| Formula | Space group | Case | Functional | Remark | Result |
|---|---|---|---|---|---|
| MgZnSi2P4 | I-4 | - | DFT-r2SCAN | - | thermal expansion at 300 K (a) 7.1 ppm/K; thermal expansion at 300 K (b) 7.1 ppm/K; thermal expansion at 300 K (c) 0.3 ppm/K |
| InGaTe3 (indium gallium telluride) | Cc | n-type carriers | HSE06 with spin–orbit coupling | - | highest power factor over relaxation time (with a coefficient of at least 100 microvolt per K, 600 K) 35 ×10¹⁰ W/(m K² s) |
| Ca3SnTe4 | P4/mmm | at 300 K | r2SCAN+rVV10 | - | cubic forces at classical thermal displacements percent of harmonic 23; four phonon percent of heat carrying phonons scattering 23; tunnelling percent of conductivity 4 |
| SrBiO3 | R3 | - | DFT-r2SCAN | - | energy above hull 39 meV/atom; cohesive energy 4.48 eV/atom; density 6.97 g/cm³; formation energy with spin-orbit coupling -1.861 eV/atom |
| Ag3TaTe2Se2 | Cmm2 | - | r2SCAN+rVV10 | - | formation energy -0.33 eV/atom |
| CsSnSe3 | P-1 | at 300 K | r2SCAN+rVV10 | - | frequency below which heat is carried (50%) 21 cm-1; frequency below which heat is carried (90%) 99 cm-1 |
| Na3ErV2O8 (sodium erbium vanadium oxide) | P21/c | - | DFT-r2SCAN | - | highest mode slope 5.0 cm-1/GPa; highest mode Gruneisen parameter 0.32; least Gruneisen parameter of modes from 50 cm-1 -1.0; bulk modulus 62 GPa |
| CsCl-type CaHg | - | - | DFT-r2SCAN | - | resistivity rise at 300 K 0.34 % per K; resistivity at 77 K 2.4 μΩ cm; resistivity of 8nm wire along best of three axes at 300 K 16 μΩ cm; current weighted mean free path at 300 K 10 nm; Drude lifetime at 300 K 10 fs; electronic thermal conductivity by Wiedemann Franz at 300 K 68 W/(m K) |
| monoclinic FeAsO4 | P21/c | at 300 K | r2SCAN+U | - | lattice thermal conductivity (a) 4.6 W/(m K); lattice thermal conductivity (b) 3.5 W/(m K); lattice thermal conductivity (c) 5.6 W/(m K) |
| Zn3BeTe4 (zinc beryllium telluride) | P-43m | Be 1s photoelectron line, reference: beryllium, in space group 194 | DFT-r2SCAN | - | binding energy from the valence band top 112.57 eV; binding energy shift 0.77 eV; initial state part of the shift 0.67 eV; screening part of the shift 0.10 eV |
| Ba2OsH6 (barium osmium hydride) | Fm-3m | n-type carriers | HSE06 with spin–orbit coupling | - | Seebeck coefficient at 900 K (doping 1e+18 per cm³) -788 μV/K; Seebeck coefficient at 900 K (doping 1e+19 per cm³) -590 μV/K; Seebeck coefficient at 900 K (doping 1e+20 per cm³) -391 μV/K; Seebeck coefficient at 900 K (doping 1e+21 per cm³) -190 μV/K |
| WN2 | Fd-3m | - | HSE06 with spin–orbit coupling | - | undoped carriers of each sign (900 K) 2.6e+16 per cm³ |
| GeNb2O6 | C2/c | - | DFT-HSE06 | - | electronic permittivity 5.50; refractive index 2.35; birefringence 0.231; reflectance below the gap 0.162; electronic polarisability 16.3 Å³ per formula unit |
| triiron nitride | C2221 | - | DFT-r2SCAN | has imaginary modes | most imaginary phonon frequency -28 cm-1; highest phonon frequency 564 cm-1 |
| NbS4 (niobium sulfide) | C2/c | - | r2SCAN+rVV10 | - | rms displacement at 298 K (Nb, a) 0.102 Å; rms displacement at 298 K (Nb, b) 0.120 Å; rms displacement at 298 K (Nb, c) 0.111 Å; rms displacement at 298 K (S, a) 0.125 Å; rms displacement at 298 K (S, b) 0.142 Å; rms displacement at 298 K (S, c) 0.134 Å |
| Cu2ZnSiSe3S | Cm | - | DFT-r2SCAN | - | rms displacement along one axis at 298 K (Cu) 0.126 Å; rms displacement along one axis at 298 K (Zn) 0.113 Å; rms displacement along one axis at 298 K (Si) 0.088 Å; rms displacement along one axis at 298 K (Se) 0.095 Å; rms displacement along one axis at 298 K (S) 0.095 Å |